Calculated properties

Crystal, Symmetry, Functional, Remark, Result, experiment
tetragonal Ga4Sb2SnTe, I-4, r2SCAN+rVV10, -, computed least direct gap 0.36 eV, -
InSiSb, Imm2, r2SCAN+rVV10, -, formation energy 0.0 eV per atom, -
trigonal In2MgY3, P-3m1, DFT-r2SCAN, -, volume 27 Å³ per atom, -
rhombohedral Co8Hf3Sc, R3m, r2SCAN+DMFT at 600 K with a fixed double counting, -, resistivity's change with a tenth of the assumed scattering rate 78 %, -
Zn3Ta2O8, C2/c, DFT-HSE06, -, magnetic moment 0.0 μB per atom, -
monoclinic CMoTa, C2/m, "Ziman's formula (on r2SCAN's electron-phonon coupling, with PBEsol's spin-orbit correction)", -, "rise of the phonon-limited resistivity with temperature at 300 K in r2SCAN, with any correction for spin-orbit coupling 0.420 % per K", -
Li2ZnSe2, P3m1, DFT-r2SCAN, -, formation energy -1.2 eV per atom, -
monoclinic Bi8Pt3Rh, P2/m, r2SCAN+rVV10, -, density 12.56 g/cm³; energy above competing phases 5 meV/atom; cohesive energy 3.97 eV/atom; states at Fermi level 0.32 per eV per atom, -
hexagonal Au2BaPd3 (10-10), P6/mmm, DFT-r2SCAN, -, surface energy 1.1 J/m², -
tetragonal GeS4Zn2, I-42m, DFT-r2SCAN, -, volume 21 Å³ per atom, -
rhombohedral C2TaV, R-3m, DFT-r2SCAN, -, computed band gap 0.0 eV, -
NdZnGa3, I-4m2, DFT-r2SCAN, 4f moments left out, magnetic moment 0.0 μB per atom, -
tetragonal SiTe4Y5 (310), I4/m, r2SCAN+rVV10, -, surface energy 0.7 J/m², -
orthorhombic CuS3SrY, Pnma, r2SCAN+rVV10, -, density 4.33 g/cm³; energy above competing phases -55 meV/atom; cohesive energy 5.25 eV/atom, -
spinel zinc thiochromite, Fd-3m, DFT-r2SCAN, -, density 3.95 g/cm³; energy above competing phases -46 meV/atom; cohesive energy 3.97 eV/atom, "density = 4.045 g/cm³ (kalininite, spinel, natural mineral with minor Cu, V and Sb, calculated from X-ray cell)"
MnGe, P213, DFT-r2SCAN, -, shear modulus 57 GPa; Young's modulus 138 GPa, -